We ran HSE06 ΔSCF on an O atom (bonded to 1 Si at 1.68 Å and 2 Hf at 2.15 to 2.40 Å; bonded to the added Si; 1.3 Å into the amorphous HfO2 from the interface) at an In dangling bond (backed by two As and one O) with Si in place of the In (charge +1; spin moment 1 μB; 0.1 Å into the InAs from the interface) in a stack of HfO₂ on indium-terminated (001) InAs (remark: atoms' shifts narrowly missed their lab check; one small model of the interface; the mean of any spin-split line) and found that its core-level O 1s binding-energy shift (relative to the same atom without the defect) is 1.39 eV.
When an O atom (bonded to C) of intact adsorbed COS on pristine Ru(0001) (coverage 0.99 per nm²) is calculated with PBEsol ΔSCF on r2SCAN+rVV10 geometries (remark: not checked against measurements; at best metastable, as a reacted form is lower), the core-level O 1s binding-energy shift (relative to O bonded to C in gaseous COS, after adding the adsorbate-free surface's work function) is -2.53 eV.
When an O atom (neighbours Zn at 1.89 Å (which has 4 O), Zn at 1.96 Å (4 O), In at 2.14 Å (5 O); 2.31 Å from the defect) at an O vacancy (charge +2; the missing O was bonded to 2 In and 2 Zn; nearest metals Zn at 2.3 Å, In at 2.3 Å, In at 2.3 Å, Zn at 2.8 Å and Zn at 3.2 Å) in amorphous In-Ga-Zn oxide (In:Ga:Zn = 1:1:2) is calculated with LAK ΔSCF on r2SCAN geometries (remark: not checked against measurements; a learned potential made the glass; without the cell's charged background, about 0.2 eV higher per unit of positive charge), the core-level O 1s binding-energy shift (relative to its element's mean in the defect-free film) is -0.16 eV.
When an O atom (bonded to C, and to Al of the surface) of intact adsorbed CO2 on amorphous Al2O3 with 7.2 F per nm² (coverage 0.90 per nm²) is calculated with PBEsol ΔSCF on r2SCAN+rVV10 geometries (remark: not checked against measurements; one small patch, and a learned potential made the glass; the surface is metastable, as it has a lower form), the core-level O 1s binding-energy shift (relative to O bonded to C in gaseous CO2) is 0.99 eV.
When an O atom (in C3H9O5Si; bonded to C and Si; accepting an H bond from O; one of 2 alike) of the adsorbed product of the step O-SiMe(OMe)2* + O3 → O-Si(OMe)2(OOOMe)* (earlier: SiMe(OMe)3 binds at O-H and loses OMe as MeOH) on (101) face of alpha-cristobalite SiO₂ carrying 4.9 hydroxyls per square nanometre as single silanols (coverage 0.61 per nm²) is calculated with r2SCAN ΔSCF on r2SCAN+rVV10 geometries (remark: not checked against measurements; the product may have lower forms), the core-level O 1s binding-energy shift (relative to O bonded to C and Si in gaseous SiMe(OMe)3) is 0.69 eV, the initial-state part of the O 1s shift (relative to O bonded to C and Si in gaseous SiMe(OMe)3) is 1.45 eV and the final-state (screening) part of the O 1s shift (relative to O bonded to C and Si in gaseous SiMe(OMe)3) is -0.76 eV.
When an O atom (of a hydroxyl; neighbours Zn at 1.91 Å (which has 4 O), Zn at 1.99 Å (4 O), Ga at 2.35 Å (5 O); H at 0.993 Å; 0.99 Å from the defect) at interstitial H (charge +1; as a hydroxyl; nearest metals Zn at 2.2 Å, Zn at 2.5 Å, Ga at 2.7 Å, Zn at 2.7 Å and Ga at 2.8 Å) in amorphous Ga-Zn oxide (Ga:Zn = 1:1) is calculated with r2SCAN ΔSCF (remark: a learned potential made the glass; includes a lasting rearrangement of the glass; without the cell's charged background, about 0.2 eV higher per unit of positive charge), the core-level O 1s binding-energy shift (relative to its element's mean in the defect-free film) is 1.04 eV.
We ran HSE06 ΔSCF on r2SCAN geometries on a pair made of an Y atom occupying a La lattice site and the La vacancy in hexagonal La₂O₃ (charge -3, atom: O with 1 Y at 2.19 Å and 2 La at 2.28 Å, 2.2 Å from the defect) (remark: such values missed their lab check) and found that its core-level O 1s binding-energy shift (relative to the same site in the perfect crystal) is -0.68 eV and its core-level O 1s binding-energy shift (relative to the mean over O's sites in the perfect crystal) is -0.55 eV.
When an O atom (neighbours Ga at 1.88 Å (which has 4 O), Ga at 1.95 Å (3 O), Zn at 2.01 Å (5 O), In at 2.32 Å (5 O); 2.52 Å from the defect) at an O vacancy (charge 0; the missing O was bonded to 2 In, 1 Ga and 1 Zn; nearest metals Zn at 1.5 Å, Ga at 1.7 Å, In at 2.2 Å, In at 2.7 Å and In at 3.2 Å) in amorphous mixed oxide of indium, gallium and zinc in the atomic proportions 3:2:1 is calculated with HSE06 ΔSCF on r2SCAN geometries (remark: not checked against measurements; a learned potential made the glass), the core-level O 1s binding-energy shift (relative to its element's mean in the defect-free film) is 0.15 eV.